InSb3Se2Te4 [Cm] by PBE+D3(BJ) (remark: doubtful: it includes the strain energy of another functional's geometry) → formation energy per atom -0.20 eV/atom
NaV2S4 [P2/m] by GGA-PBE → average nearest-neighbor distance at the 6-coordinate V site 2.379 Å
Ba₂Si₃Ge [C222₁] by GGA-PBEsol → volume per atom 25.5 Å³/atom
WSeTe [P6₃mc], under biaxial strain of -2.25% in the (0001) plane by HSE06 hybrid DFT → calculated min. direct gap 1.775 eV
Fe₉Co₃O₁₆ [P4̄m2] by PBE+U → largest local spin magnetic moment μ_spin 4.280 μB
alpha-silicon nitride by PET-OMat-S (machine-learned potential) → lowest zone-center optical phonon frequency (negative if imaginary) 147.5 1/cm
Ge₄SSe₂Te [Pm] by HSE06 hybrid DFT → calculated E_gap 1.03 eV
Ge₅Si [P3m1], at 1 GPa by GGA-PBE (remark: doubtful: the gap is so narrow that the bands may be crossed or inverted) → calculated E_gap 0.12 eV